RbTiSe2, film, in (001) orientation,, ca. 8 Å thick, in the ordered crystal's own setting / SCAN+rVV10 / net moment: 0.25 μB/atom
CsAgRuBr6 in P312 / TASK / net moment: 0.22 μB/atom